DFT results

| crystal | space group | system | functional | remark | result |
|---|---|---|---|---|---|
| Pd6CuAs | C2/m | point defect Zn_Cu, 1-in-4 replacement | PET-OMat-S (machine-learned potential) | - | substitution energy -0.7 eV |
| Li2BrI | Cm | (010) surface, t_film = 10.8 Å | r²SCAN+D3(BJ)-ATM | doubtful: it includes the strain energy of another functional's geometry | surface energy 0.2 J/m² |
| Mg5Au3 | P6_3/mcm | point defect Cd_Mg (8-fold site), 1-in-20 replacement | PET-MAD-S 1.6 (machine-learned potential) | - | substitution energy 0.4 eV |
| Hf2PSe | R3m | (11-20) surface, t_film = 7.2 Å | LDA | doubtful: it includes the strain energy of another functional's geometry | surface energy 1.6 J/m² |
| Hf2Si | I4/mcm | - | N12 | - | density of states within about 0.4 eV of the Fermi level 0.510 states/eV per atom |
| BaSr3Zr4O12 | Pm | point defect La_Zr (site 1 of 2), 1-in-8 replacement | r2SCAN | - | lattice constant a 5.886 Å; lattice constant b 8.369 Å; lattice constant c 5.922 Å; mean distance from the doped site to its 6 nearest neighbours 2.314 Å; change in volume per atom 3.100 % |
| CaAl2Te4 | P4/nbm | (100) surface, t_film = 8.0 Å | HSE06 | - | mean distance to the nearest neighbour 2.713 Å; distance between the film's outermost nuclei 7.077 Å; shortest distance between two atoms 2.605 Å |
| NaCrF6 | Fm-3m | (001) surface, t_film = 8.1 Å | r2SCAN | - | computed band gap 0.6 eV |
| AgCdInSe3 | Cm | (010) surface, t_film = 6.4 Å | HSE06 | - | electron affinity 4.0 eV |
| Mg2Au9 | C2/m | - | SevenNet-0 (machine-learned potential) | - | bulk modulus 117 GPa |
| Co3Ag3Cu | R3m | (11-20) surface, t_film = 6.7 Å | PBEsol | - | mean distance to the nearest neighbour 2.461 Å; distance between the film's outermost nuclei 5.662 Å; shortest distance between two atoms 2.223 Å |
| AgCuCdSiS4 | I-4 | Sb substituting for S, 1 in 16 | N12 | doubtful | net spin moment of the cell 0.332 μB; largest spin moment on one atom 0.058 μB |
| Sn3S4Se2 | R3 | nanosheet, 3-layer | LAK | - | hole mass (harmonic mean over directions) 0.572 m_e |
| HfTa3N6 | P2_1/m | - | r2SCAN | - | density of states within about 0.4 eV of the Fermi level 0.216 states/eV per atom |
| Sc2Sb | P4/nmm | (101) surface, 14.7 Å film | HISS+SOC | - | computed band gap 0.0 eV |
| MoVS3Te | P-6m2 | point defect W_Mo (next to 6 S), 1-in-6 replacement | r2SCAN | - | density of states within about 0.4 eV of the Fermi level 0.327 states/eV per atom; spin polarisation near the Fermi level -25.12 %; net spin moment of the cell 5.717 μB; largest spin moment on one atom 0.975 μB |